Crystal; System; Theory; Remark; Lowest removal energy found among the sites, with any ligands supplied by the surface [eV]
NH2/NH-bearing a-Si3N4 + 6.9 HCl(ads)/nm² in a rearranged geometry; removal of one surface atom as NH3(g), A = 1.16 nm² per surface cell; RPBE//r2SCAN+rVV10; "not checked against measurements; a rebuilt layer, which a real surface needn't reach; an upper bound; one patch of a glass that a learned potential made"; 1.02
F/Cu(111) with 4.6 F atoms nm⁻² adsorbed on the originally clean surface; removal of one surface atom as CuF2(g), A = 0.66 nm² per surface cell; rev-vdW-DF2//r2SCAN+rVV10; "not checked against measurements; an upper bound"; 3.86
surface-hydroxylated bixbyite Y2O3(111) (3.1 × 10¹⁴ bridging OH/cm²) after HF uptake of 4.1 × 10¹⁴ cm⁻²; removal of one surface atom as H2O(g), A = 1.94 nm² per surface cell; HSE06//r2SCAN+rVV10; "not checked against measurements; an upper bound"; 1.22
rearranged OH-bearing amorphous Al2O3 surface at an adsorbed HF coverage of 0.9 nm⁻²; removal of one surface atom as H2O(g), A = 1.11 nm² per surface cell; HSE06//r2SCAN+rVV10; "not checked against measurements; a rebuilt layer, which a real surface needn't reach; an upper bound; one patch of a glass that a learned potential made"; 0.93
wurtzite ZnO(10-10) (initially clean) at a coverage of 3.0 HF/nm²; removal of one surface atom as H2O(g), A = 1.34 nm² per surface cell; r2SCAN+rVV10; "not checked against measurements; an upper bound"; 1.77
F/Al(111) with 3.6 F atoms nm⁻² adsorbed on the originally clean surface; removal of one surface atom as AlF(g), A = 0.83 nm² per surface cell; RPBE//r2SCAN+rVV10; "not checked against measurements; a rebuilt layer, which a real surface needn't reach; an upper bound"; 1.64
Br/Au(100) with 5.9 Br atoms nm⁻² adsorbed on the originally clean surface; removal of one surface atom as Au(g), A = 1.34 nm² per surface cell; rev-vdW-DF2//r2SCAN+rVV10; "not checked against measurements; an upper bound"; 3.64
initially bare Si0.5Ge0.5(100), with buckled dimers (p(2×2)), after adsorbing 13.1 Br per nm²; removal of one surface atom as SiBr3(g), 1.23 nm² cell; r2SCAN+rVV10; "not checked against measurements; a rebuilt layer, which a real surface needn't reach; an upper bound; one random arrangement of the alloy"; 2.49
α-cristobalite SiO2(101) with 4.9 single silanols per nm², after adsorbing 0.6 HF per nm²; removal of one surface atom as H2O(g), 1.63 nm² cell; RPBE//r2SCAN+rVV10; "not checked against measurements; an upper bound"; 0.36
H-terminated Si(110) surface, one H atop each top Si atom, after Br substitution of 4.8 H nm⁻²; removal of one surface atom as SiBr(g), A = 1.25 nm² per surface cell; r2SCAN+rVV10; "not checked against measurements; an upper bound"; 5.46
O/W(110) with 3.5 O atoms nm⁻² adsorbed on the originally clean surface; removal of one surface atom as WO2(g), A = 0.85 nm² per surface cell; r2SCAN+rVV10; "not checked against measurements; an upper bound"; 11.10
originally adsorbate-free amorphous InGaZnO4 following an uptake of 12.0 HCl per nm²; removal of one surface atom as H2O(g), A = 1.16 nm² per surface cell; rev-vdW-DF2//r2SCAN+rVV10; "not checked against measurements; a rebuilt layer, which a real surface needn't reach; an upper bound; one patch of a glass that a learned potential made"; 1.26
RuAl (110) surface, bare before adsorption, with 16.0 × 10¹⁴ F atoms/cm² adsorbed; removal of one surface atom as Ru(g), A = 1.00 nm² per surface cell; rev-vdW-DF2//r2SCAN+rVV10; "not checked against measurements; a rebuilt layer, which a real surface needn't reach; an upper bound; r2SCAN+rVV10's magnetism here may be an artefact"; 7.07
initially bare InP(110), after adsorbing 0.7 HCl per nm²; removal of one surface atom as InCl(g), 1.47 nm² cell; rev-vdW-DF2//r2SCAN+rVV10; "not checked against measurements; an upper bound"; 2.20
F/Ir(111) with 5.2 F atoms nm⁻² adsorbed on the originally clean surface; removal of one surface atom as IrF(g), A = 0.76 nm² per surface cell; RPBE//r2SCAN+rVV10; "not checked against measurements; an upper bound"; 6.51
initially bare TiN(100), after replacing 2.8 N per nm² by 3 F each; removal of one surface atom as TiF4(g), 0.71 nm² cell; RPBE//r2SCAN+rVV10; "not checked against measurements; a rebuilt layer, which a real surface needn't reach; an upper bound"; 1.66
initially bare AlN(10-10), after replacing 2.2 N per nm² by 3 Br each; removal of one surface atom as AlBr3(g), 0.93 nm² cell; HSE06//r2SCAN+rVV10; "not checked against measurements; an upper bound"; 4.12
O/Pt(111) with 15.0 O atoms nm⁻² adsorbed on the originally clean surface; removal of one surface atom as PtO2(g), A = 0.80 nm² per surface cell; r2SCAN+rVV10; "not checked against measurements; a rebuilt layer, which a real surface needn't reach; an upper bound"; 4.69
NiAl (110) surface, bare before adsorption, with 8.7 × 10¹⁴ Cl atoms/cm² adsorbed; removal of one surface atom as Ni(g), A = 0.92 nm² per surface cell; rev-vdW-DF2//r2SCAN+rVV10; "not checked against measurements; an upper bound"; 5.33
initially bare bixbyite In2O3(111), after replacing 5.1 O per nm² by 2 Cl each; removal of one surface atom as InCl3(g), 1.78 nm² cell; r2SCAN+rVV10; "not checked against measurements; a rebuilt layer, which a real surface needn't reach; an upper bound"; 1.08
fluorinated MgO(111), with 13.1 bridging F per nm², after replacing 3.3 O per nm² by 2 F each; removal of one surface atom as MgF2(g), 0.92 nm² cell; r2SCAN+rVV10; "not checked against measurements; a rebuilt layer, which a real surface needn't reach; an upper bound"; 4.54
HCl-adsorbed anatase TiO2(101) (5.2 HCl/nm², initially bare); removal of one surface atom as H2O(g), A = 1.16 nm² per surface cell; r2SCAN+rVV10; "not checked against measurements; an upper bound"; 1.64
0.25 ML O(hcp)-(2×2)/Ru(0001) + 4.0 F(ads) per nm²; removal of one surface atom as RuO2F2(g), A = 1.01 nm² per surface cell; r2SCAN+rVV10; "not checked against measurements; an upper bound"; 8.81
initially clean Ge(100)-p(2×2) with buckled dimers after adsorption of 7.8 Br atoms per nm²; removal of one surface atom as GeBr4(g), A = 1.28 nm² per surface cell; HSE06//r2SCAN+rVV10; "not checked against measurements; a rebuilt layer, which a real surface needn't reach; an upper bound"; 1.88
HF-dosed m-HfO2(-111), initially clean, at an uptake of 10.7 HF nm⁻²; removal of one surface atom as H2O(g), A = 1.31 nm² per surface cell; r2SCAN+rVV10; "not checked against measurements; a rebuilt layer, which a real surface needn't reach; an upper bound"; 1.16
Br/Ag(100) with 12.0 Br atoms nm⁻² adsorbed on the originally clean surface; removal of one surface atom as Ag(g), A = 1.33 nm² per surface cell; rev-vdW-DF2//r2SCAN+rVV10; "not checked against measurements; a rebuilt layer, which a real surface needn't reach; an upper bound"; 2.61
S/Mo(100) with 7.6 S atoms nm⁻² adsorbed on the originally clean surface; removal of one surface atom as Mo(g), A = 0.79 nm² per surface cell; RPBE//r2SCAN+rVV10; "not checked against measurements; an upper bound; r2SCAN+rVV10's magnetism here may be an artefact"; 5.48
hydroxylated β-Ga2O3(010) (5.8 terminal and 5.8 bridging OH/nm²) after adsorption of 2.9 HCl/nm²; removal of one surface atom as GaCl3(g), A = 1.37 nm² per surface cell; r2SCAN+rVV10; "not checked against measurements; an upper bound"; 3.99
MoS2 monolayer with an H adatom density of 5.7 nm⁻²; removal of one surface atom as H2S(g), A = 1.40 nm² per surface cell; r2SCAN+rVV10; "not checked against measurements; an upper bound; this coverage is unstable against its neighbours, or a lower structure was missed"; -1.55
rearranged, fluorinated (-111) surface of monoclinic ZrO2 with fluorine on it, after exchange of 2.3 oxygen atoms per square nanometer for 2 F each; removal of one surface atom as ZrF4(g), A = 1.33 nm² per surface cell; RPBE//r2SCAN+rVV10; "not checked against measurements; a rebuilt layer, which a real surface needn't reach; an upper bound"; 0.34